First-principles data

compound	symmetry	case	functional	remark	result
gas-phase ligand exchange between WO2Cl2 and SiH2I2 to form WO2ClI and SiH2ClI	-	-	r²SCAN-D4//ωB97X-D3(BJ)	not checked against measurements	298 K reaction enthalpy -8.1 kJ/mol
amorphous Ta2O5 with 4.7 OH per nm²	-	C atom (in C6H16HfN2; bonded to 3 H and C; one of 2 alike) of the adsorbed product of the step O-H* + O-Hf(NEtMe)3* → (O)2Hf(NEtMe)2* + HNEtMe (earlier: Hf(NEtMe)4 binds at O-H and loses NEtMe as HNEtMe), coverage 0.79 per nm²	HSE06 ΔSCF on r²SCAN+rVV10 geometries	not checked against measurements; one small patch, and a learned potential made the glass; the surface is metastable, as it has a lower form; the product may have lower forms	C 1s CLS (ref.: C bonded to 3 H and 1 C in gaseous Hf(NMeEt)4) -0.68 eV
gaseous LaOBr	-	name: bromooxolanthanum	r²SCAN-D4//ωB97X-D3(BJ)	not checked against measurements; this method's vertical and adiabatic electronic energies are in an impossible order, so at least one is poor	IE_v 8.70 eV; adiabatic ionisation energy 8.85 eV
MgO	-	Sc(Mg)-Sc(Mg) associate, ground-state structure at each charge state q	r2SCAN	not checked against measurements	relaxation volume of the defect with charge +1, electron chemical potential at the VBM 9.9 Å3; ΔV_rel (q = +1, EF = EC) 19.7 Å3
polar orthorhombic (Pca21) ZrO2 with Y on 6.25% of the cation sites and H on 3.12% of the anion sites	-	stress-free, one Zr30Y2O62H2 SQS, homogeneous ferroelectric reversal along the tetragonal-mediated path	r²SCAN+rVV10	this method missed its lab check; real films switch at far lower fields	theoretical intrinsic coercivity from the steepest slope of the polarization-reversal path, forward 8.7 MV/cm; theoretical intrinsic coercivity from the steepest slope of the polarization-reversal path, backward 7.5 MV/cm
gaseous Si(CH2tBu)Cl3	-	name: trichloro(neopentyl)silane	CCSD(T)//ωB97X-D3(BJ)	not checked against measurements	IE_v 10.81 eV; adiabatic ionisation energy 9.92 eV; negative-ion vertical detachment energy 2.46 eV
Si dangling bond back-bonded to three C atoms near the SiO2/4H-SiC(11-20) interface	-	0.8 Å into the 4H-SiC from interface 1, total charge +1, reaction: Si-H + H on an anion → bare Si + H2	HSE06 + transition-state theory with a kT/h prefactor	one path at one site in one model; the H2 is bound to the site; this method missed its lab check	common logarithm of the forward rate coefficient in s⁻¹, with zero-point correction, at 125 °C 3.0; common logarithm of the forward rate coefficient in s⁻¹, with zero-point correction, at 400 °C 7.3
isolated Ir adatom on Nb(100)	-	-	transition-state theory on r²SCAN+rVV10	this method missed its lab check on barriers	hopping rate per path in the easiest direction at 25 °C 1.4e-24 s⁻¹; hopping rate per path in the easiest direction at 100 °C 2.7e-17 s⁻¹; hopping rate per path in the easiest direction at 250 °C 5.4e-09 s⁻¹; hopping rate per path in the easiest direction at 400 °C 0.00022 s⁻¹
SH/H-terminated Ge(100)-(2×1) (one of each per dimer, all SH on the same side of the dimer row)	-	band of the umbrella of CH3 bonded to N (6 modes per cell) at the reacting site after the step S-H* + Hf(NMe2)4 → S-Hf(NMe2)3* + HNMe2, A_cell = 1.3 nm²	r²SCAN+rVV10	not checked against measurements; the product may have lower forms	out-of-plane IR intensity per cell 4.4 km/mol
step Mo(CH2CHCH2)4* + O* → Mo(CH2CHCH2)3* + CH2CH(CH2)O* on Mo(110) with a preadsorbed O coverage of 9.1 nm⁻²	-	lateral cell area: 1.75 nm²	harmonic transition-state theory on rev-vdW-DF2	this method missed its lab check on clean surfaces' barriers; the barrier may be far too high, as the path may not begin at the reactant's lowest pose; the path's real top is probably higher; only an estimate, as no saddle converged; may be too fast, as any rise to the separated fragments isn't counted	lg(kf/s⁻¹) at 200 °C, site-normalised, unit coverages -13.8; lg(kf/s⁻¹) at 300 °C, site-normalised, unit coverages -9.0; lg(kf/s⁻¹) at 400 °C, site-normalised, unit coverages -5.6
TiN(111), with a full layer of NH in the places of the next N	-	surface N atom (bonded to H and 3 Ti, and to Mg of the adsorbate; 0.1 Å above the adsorbate-free surface's top heavy atom; one of 2 alike) beside the adsorbed product of the step N-H* + MgCp2 → N-Mg(C5H5)* + CpH, coverage 1.08 per nm²	r²SCAN+rVV10	an idealized termination; the product may have lower forms	bond distance R(N–H) 1.02 Å; N-Ti bond length (min) 2.07 Å; max. N-Ti bond distance 2.12 Å; d(N–Mg_ads) 2.17 Å
HfO2	Pca21	Y on Hf's site next to a vacancy of O, charge +2, spin 1/2, on the O site with 3 Hf at a mean 2.10 Å, about C1 symmetry, nucleus: O with 3 Hf at 2.05 to 2.33 Å and 1 O at 2.30 Å, 2.3 Å from the atom with the most spin	HSE06	the electron may be partly the host's own	¹⁷O isotropic hyperfine coupling constant -46.1 MHz; ¹⁷O anisotropic hfi parameter (A∥ − a)/2 -59.0 MHz; ¹⁷O quadrupole coupling constant -5.85 MHz; asymmetry parameter η 0.35; local spin population from Voronoi analysis 0.362 electrons; s contribution to the site's PAW-sphere spin magnetisation 0.008 electrons
alpha-MoTe2	-	K(Mo) center, dopant-favourable growth limit, (Δμ_K, Δμ_Mo) = (-2.11, -0.86) eV with respect to the elements	r²SCAN+rVV10 with HSE06 band edges	not checked against measurements	E_form at the VBM (q = +1) 5.21 eV; E_form at the VBM (q = 0) 5.33 eV; E_form at the VBM (q = -1) 5.67 eV; E_form at the VBM (q = -2) 6.41 eV; defect formation energy with EF halfway between the VBM and CBM 5.08 eV
amorphous ternary oxide containing indium and zinc in a mole ratio of 1 to 3	-	O atom (neighbours Zn at 1.95 Å (which has 4 O), Zn at 1.97 Å (4 O), Zn at 1.97 Å (4 O), Zn at 2.05 Å (6 O); 3.33 Å from the defect) at interstitial H (charge -1; as H on metal; nearest metals Zn at 1.6 Å, Zn at 1.9 Å, In at 2.2 Å, Zn at 3.0 Å and Zn at 3.1 Å)	r2SCAN	not checked against measurements; a learned potential made the glass; usually not the lowest form at this charge; without the cell's charged background, about 0.2 eV higher per unit of positive charge; with the core hole its sign may differ	initial-state O 1s core-level binding energy shift relative to the O average in the defect-free film -0.42 eV; initial-state contribution to the O 1s binding energy shift, referenced to the same atom with no defect present -0.70 eV
amorphous oxide with a metal composition of In:Ga:Zn = 3:2:1	-	O atom (bonded to 3 In and 1 Zn; 2.90 Å from the defect) at interstitial H (charge +1; as a hydroxyl; nearest metals Ga at 2.5 Å, In at 2.6 Å, In at 2.7 Å, In at 2.8 Å and In at 2.8 Å)	r2SCAN	such values missed their lab check; a learned potential made the glass	C_Q (e²qQ/h) of ¹⁷O 1.05 MHz; electric field gradient asymmetry parameter 0.18
gaseous CHFBrI	-	name: bromofluoroiodomethane	binary-encounter-Bethe (BEB) theory on G0W0 levels//ωB97X-D3(BJ)	not checked against measurements	total cross section for ionization by electron impact at 100 eV 11.8 Å²; total cross section for ionization by electron impact at 200 eV 9.18 Å²; total cross section for ionization by electron impact at 500 eV 5.32 Å²; total cross section for ionization by electron impact at 1000 eV 3.21 Å²
monoclinic ZrO2	-	Tc(Zr) center, charge +2, spin 1/2, about C1 symmetry, nucleus: Tc with 7 O at 1.81 to 2.34 Å, part of the defect and with the most spin	HSE06	transition-metal guests' couplings missed their lab check; the orbital term is left out, and may be large	⁹⁹Tc dipolar hyperfine constant b (A∥ = a + 2b) 136 MHz
α-Al2O3	No. 167	Zn(Al)-H(i) associate, charge -1, spin 1/2, about C3 symmetry, nucleus: O with 4 Al at 1.88 to 1.99 Å and 1 H at 2.04 Å, 2.04 Å from the atom with the most spin, mean of 3 alike	HSE06	this charge is never the stable one	¹⁷O HFC principal value Aii (lowest in magnitude) -28.6 MHz; ¹⁷O A-tensor eigenvalue of intermediate magnitude -28.6 MHz; largest-magnitude principal value of the ¹⁷O hyperfine tensor -56.1 MHz; A_iso^core(¹⁷O) 6.78 MHz
glassy In2O3	-	O atom (neighbours In at 2.10 Å (which has 5 O), In at 2.15 Å (5 O), In at 2.17 Å (6 O), In at 2.18 Å (6 O)), pristine structure from quench run 6, 1 eV line broadening, absolute energy scale set by the measured peak of ZnO	r²SCAN with half a core hole	not checked against measurements; a learned potential made the glass	O K-edge XAS peak cross-section (1st of 3 peaks) 1.44 Mb; peak absorption cross section at the oxygen K edge (2nd peak out of 3) 0.70 Mb; absolute height of the 3rd of 3 oxygen K-edge absorption peaks 0.82 Mb
zinc-blende SiGe	-	Tc(Si) center, an ordered alloy, charge 0, spin 1/2, about D2d symmetry, nucleus: Si with 4 Ge at 2.40 to 2.41 Å, 3.93 Å from the atom with the most spin, mean of 4 alike	HSE06	the isotropic part lacks core polarization	²⁹Si Fermi contact term -24.6 MHz; anisotropic HF interaction constant b for ²⁹Si (defined by A∥ = a + 2b) -2.28 MHz
gaseous ZrF3(OH)	-	name: trifluoro(hydroxo)zirconium	binary-encounter-Bethe (BEB) theory on G0W0 levels//ωB97X-D3(BJ)	not checked against measurements	maximum total ionisation cross section by electron impact 9.34 Å²; electron kinetic energy at the ionisation cross-section peak (E_peak) 108 eV
otherwise clean GaP(110)	-	reaction Ga(C2H5)2* → GaC2H5* + H* + C2H4(g) (β-hydride elimination; the group's β H atom goes to a surface Ga atom that is three or more bonds from its site) at two bonded surface atoms (Ga-H and P-Ga(C2H5)2), 1.25 nm² cell	HSE06-D3(BJ)//r²SCAN+rVV10	not checked against measurements	energy of the separated products relative to the initial state 1.53 eV; E_adsorbed products − E_reactants, before desorption 0.87 eV; gaseous product desorption energy 0.66 eV
4H-SiC	No. 186	B(Si)-Mg(Si) associate, 4H polytype, charge -2, spin 1/2, on the quasi-cubic site of Si and the quasi-cubic site of Si, about C1 symmetry, nucleus: C with 1 B at 1.67 Å, 2 Si at 1.87 to 1.88 Å and 1 Mg at 2.20 Å, with the most spin	r²SCAN on HSE06 geometries	-	local spin population from Voronoi analysis 0.567 electrons
Ge4Se3S	No. 2	Mg(i) center, atomically ordered alloy	r²SCAN+rVV10 with HSE06 band edges	a further charge may be stable; a lower state may be missing; the guest may have taken a host atom's site	lowest stable defect charge state 0.00 e
amorphous In-Ga-Zn oxide (In:Ga:Zn = 3:1:1)	-	H atom (of a hydroxyl; nearest O at 0.982 and 1.91 Å; its O has Ga at 1.93 Å (which has 5 O), Ga at 2.11 Å (6 O), In at 2.62 Å (6 O)) at interstitial H (charge +1; as a hydroxyl; nearest metals Ga at 2.4 Å, In at 2.6 Å, Ga at 2.6 Å, In at 2.9 Å and In at 2.9 Å)	r2SCAN	such values missed their lab check, which had only other elements; a learned potential made the glass	nuclear quadrupole coupling constant C_Q of ²H 0.242 MHz; electric field gradient asymmetry parameter 0.04
aqueous cleavage of the Hf-O bond of Hf(OH)3-OZr(OH)3 (a cluster model of doped or mixed HfO2) by water	-	hydrolyzed in pure water, 3 more waters included explicitly	ωB97M-V/C-PCM//B3LYP-D4	this method missed its lab check; the change with temperature is unreliable; the metal has fewer neighbors than in many solids, so may react far more easily than its film; the metal may hold too few waters; ωB97M-V's barriers on metals are below measured ones; forms with a further bridge, which can be much lower, were left out	log10 of the Eyring rate constant per bond (s⁻¹) in pure water at 80 °C 4.1; log10 of the Eyring rate constant per bond (s⁻¹) in pure water at 160 °C 5.6
amorphous In-Ga-Zn oxide (In:Ga:Zn = 2:1:1)	-	In atom (bonded to 5 O and 1 H; to 5 O without the defect; 1.98 Å from the defect) at an O vacancy holding one H (charge -1; as H on metal; the missing O was bonded to 1 In, 1 Ga and 1 Zn; nearest metals Ga at 1.5 Å, In at 1.8 Å, Zn at 2.1 Å, In at 3.6 Å and In at 3.6 Å)	HSE06 on r²SCAN geometries	such values missed their lab check, which had only other elements; a learned potential made the glass; it may ionize in a larger cell; metals trap two of the electrons, and in HSE06 such forms are almost never as stable as charge +1	¹¹⁵In quadrupole coupling C_Q (eQV_zz/h) 225 MHz
zinc-blende InP	F-43m	O on P's site next to Si on In's site, charge +1, spin 1/2, about Cs symmetry, nucleus: In with 3 P at 2.54 to 2.56 Å, with the most spin, mean of 2 alike	PBEsol on HSE06 geometries	this charge is never the stable one	local spin population from Voronoi analysis 0.185 electrons
clean GaP(110)	-	reaction Te (adatom) + P (top layer) → Te (top layer) + P (adatom) (an adatom's exchange into the top layer), 1.25 nm² cell	r²SCAN+rVV10	not checked against measurements	reaction energy (ΔE_rxn) 0.58 eV
GaAl3P4	No. 215	Ru(Al) center, atomically ordered alloy	HSE06	a charge may not be stable	lowest stable defect charge state -2 e
rupture of the Si–N linkage upon HF2⁻ attack on SiF3–N(SiH3)2 (a molecular model of silicon nitride) in aqueous media	-	explicit solvation by 6 further H2O, 1 mol dm⁻³ etchant, by an associative mechanism	LC-ωPBE-D3(BJ)/SMD//B3LYP-D4	this method missed its lab check; no saddle was found, so a constrained structure stands in for it	activation free energy from the separated reactants to the first transition state (Si–F bond formation) at 25 °C 39.0 kJ/mol
clean Au(111)	-	surface Au atom (bonded to 9 Au, and to Si of the adsorbate; 0.1 Å above the adsorbate-free surface's top heavy atom) beside the adsorbed product of the step SiH4 → SiH3* + H*, adsorbate coverage of 0.86 per nm²	r²SCAN ΔSCF on r²SCAN+rVV10 geometries	its lab check passed, but had no case like this; the real surface's full reconstruction is left out; the product may have lower forms	BE(Au 4f7/2) relative to the Fermi edge with single-line experimental calibration 84.23 eV; Au 4f7/2 binding energy shift relative to the substrate peak 0.29 eV; ΔBE_initial(Au 4f7/2) vs. substrate peak 0.47 eV; final-state contribution to the Au 4f7/2 core-level shift relative to the substrate peak -0.18 eV